compound  symmetry  method  κ_C/(κ_P + κ_C) at room temperature (r2SCAN+U phonon BTE) [%]  mean relative phonon linewidth at room temperature (r2SCAN+U) [%]
AsNiO₃  P1  Boltzmann equation in r2SCAN+U  4.00  2.0